Computed values

Calculations on C on O's site next to Lu on Hf's site in monoclinic HfO2 (P21/c) (charge +2, spin 1/2, on the O site with 3 Hf at a mean 2.08 Å, about C1 symmetry, nucleus: Lu with 6 O at 2.13 to 2.28 Å and 1 C at 2.65 Å, part of the defect, 2.65 Å from the atom with the most spin) with r²SCAN on HSE06 geometries yield a Voronoi spin population of the atom of 0.000 electrons.
Calculations on aluminum-site gold (Au_{Al}) in α-alumina (charge -1, spin 1/2, about C1 symmetry, nucleus: O with 3 Al at 1.81 to 1.93 Å and 1 Au at 2.05 Å, 2.05 Å from the atom with the most spin) with r²SCAN on HSE06 geometries yield a Voronoi spin population of the atom of 0.114 electrons.
With HSE06, we obtain for silicon-site beryllium neighboring silicon-site gallium (Be_{Si}–Ga_{Si}) in 4H-silicon carbide (4H polytype, charge 0, spin 1/2, on the hexagonal site of Si and the hexagonal site of Si, about C1 symmetry, nucleus: Si with 4 C at 1.85 to 1.91 Å, 1.87 Å from the atom with the most spin) (remark: not fully relaxed; probably depends on the cell's size) a Voronoi spin population of the atom of 0.003 electrons, a N_s↑ − N_s↓ in the atom's PAW sphere of -0.002 electrons, a site-projected net spin of p character (PAW sphere) of -0.002 electrons and a d-orbital spin population in the atom's PAW sphere of 0.008 electrons.
Calculations on a substitutional gold atom neighboring interstitial iron (Au_{Si}–Fe_{i}) in silicon (Si) (charge +1, spin 1, about Cs symmetry, nucleus: Si with 3 Si at 2.34 to 2.35 Å, 1 Au at 2.48 Å and 1 Fe at 2.85 Å, 2.85 Å from the atom with the most spin) with DD-PBE0 on HSE06 geometries (remark: may be spin-contaminated) yield a Voronoi spin population of the atom of -0.161 electrons.
Calculations on F on O's site next to Nb on Zr's site in monoclinic ZrO2 (P21/c) (charge +1, spin 1/2, on the O site with 3 Zr at a mean 2.09 Å, about C1 symmetry, nucleus: Zr with 7 O at 2.05 to 2.26 Å, 3.4 Å from the atom with the most spin) with r²SCAN on HSE06 geometries yield a Voronoi spin population of the atom of 0.004 electrons.
Calculations on aluminum-site molybdenum (Mo_{Al}) in aluminum nitride (AlN) (charge -1, spin 2, about C1 symmetry, nucleus: Al with 4 N at 1.86 to 1.91 Å, 3.13 Å from the atom with the most spin) with PBEsol on HSE06 geometries yield a Voronoi spin population of the atom of 0.027 electrons.
With HSE06, we obtain for Al on Y's site next to Hf on Y's site in cubic Y2O3 (Ia-3) (charge 0, spin 1/2, on the Y site with 6 O at a mean 2.28 Å and the Y site with 6 O at a mean 2.28 Å, about C1 symmetry, nucleus: Y with 6 O at 2.26 to 2.35 Å, 3.8 Å from the atom with the most spin) a Voronoi spin population of the atom of 0.121 electrons, a N_s↑ − N_s↓ in the atom's PAW sphere of 0.005 electrons, a site-projected net spin of p character (PAW sphere) of 0.019 electrons, a d-orbital spin population in the atom's PAW sphere of 0.053 electrons and a f-orbital spin population in the atom's PAW sphere of 0.004 electrons.
With PBEsol on HSE06 geometries, we obtain for hafnium-site yttrium neighboring interstitial hydrogen (Y_{Hf}–H_{i}) in ordered Hf0.5Zr0.5O2 (#7) (polar orthorhombic phase, Hf and Zr in alternate (001) planes, charge +1, spin 1/2, about C1 symmetry, nucleus: Y with 8 O at 2.14 to 3.06 Å and 1 H at 2.74 Å, part of the defect, 2.38 Å from the atom with the most spin) a Voronoi spin population of the atom of -0.001 electrons.
With HSE06, we obtain for gallium on the arsenic site neighboring arsenic-site tellurium (Ga_{As}–Te_{As}) in gallium arsenide (GaAs) (charge 0, spin 1/2, about Cs symmetry, nucleus: Ga with 4 Ga at 2.38 to 2.56 Å, part of the defect and with the most spin) a Voronoi spin population of the atom of 0.247 electrons, a N_s↑ − N_s↓ in the atom's PAW sphere of 0.001 electrons, a site-projected net spin of p character (PAW sphere) of 0.201 electrons and a d-orbital spin population in the atom's PAW sphere of 0.012 electrons.
Calculations on silicon-site boron neighboring hafnium-site yttrium (B_{Si}–Y_{Hf}) in hafnium silicate (HfSiO4) (#141) (charge -1, spin 1/2, about Cs symmetry, nucleus: Si with 4 O at 1.62 to 1.63 Å, 4.84 Å from the atom with the most spin) with DD-PBE0 on HSE06 geometries yield a Voronoi spin population of the atom of 0.000 electrons.
Calculations on lanthanum-site aluminum neighboring oxygen-site nitrogen (Al_{La}–N_{O}) in hexagonal lanthanum oxide (#164) (charge +2, spin 1/2, on the O site with 4 La at a mean 2.39 Å, about C1 symmetry, nucleus: La with 7 O at 2.33 to 2.82 Å and 1 N at 2.88 Å, 2.88 Å from the atom with the most spin) with r²SCAN on HSE06 geometries yield a Voronoi spin population of the atom of 0.008 electrons.
Calculations on Co on Ti's site in rutile TiO2 (P42/mnm) (charge -1, spin 2, about D2h symmetry, nucleus: Co with 6 O at 1.97 to 2.01 Å, part of the defect and with the most spin) with HSE06 (remark: the ground state is unsure) yield a Voronoi spin population of the atom of 3.217 electrons, a site-projected net spin of p character (PAW sphere) of 0.005 electrons and a d-orbital spin population in the atom's PAW sphere of 3.185 electrons.
Calculations on a substitutional gold atom (Au_{C}) in cubic diamond (carbon) (charge -2, spin 1/2, about Cs symmetry, nucleus: Au with 7 C at 1.91 to 2.53 Å, part of the defect, 1.92 Å from the atom with the most spin) with PBEsol on HSE06 geometries yield a Voronoi spin population of the atom of 0.236 electrons.